Computed values

r2SCAN meta-GGA predicts that ordered GaP0.4Sb0.6 (Imm2, orthorhombic) has an enthalpy of formation of -0.30 eV/atom. MACE-MPA-0 (machine-learned potential) gives Sc5CoAg4 (P4/mmm) an enthalpy of formation of -0.29 eV/atom. r2SCAN meta-GGA gives ordered Mg0.25Cd0.25Zn0.5Te0.625Se0.375 (Pm, monoclinic) an enthalpy of formation of -0.76 eV/atom. DFT (PBEsol) predicts that Tl2MnSnCl6 (R-3, rhombohedral) (remark: not the ground state) has an enthalpy of formation of -1.03 eV/atom. BEEF-vdW predicts that ordered Na0.8Li0.2I (Immm, orthorhombic) (remark: doubtful: it includes the strain energy of another functional's geometry) has an enthalpy of formation of -1.44 eV/atom. DFT-LDA gives ordered CsMgZn3As2.5P0.5 (Fmm2, orthorhombic) (remark: doubtful: it includes the strain energy of another functional's geometry) an enthalpy of formation of -0.35 eV/atom. r2SCAN meta-GGA gives ScIrAl2 (Cmcm, orthorhombic) an enthalpy of formation of -0.92 eV/atom. HSE06+D3(BJ) predicts that NbWSe4 (Pmma, orthorhombic) has an enthalpy of formation of -0.79 eV/atom.